We ran r²SCAN+rVV10 on HfSnS4 in P-3m1 and found that its atomic volume is 22.6 Å³ per atom.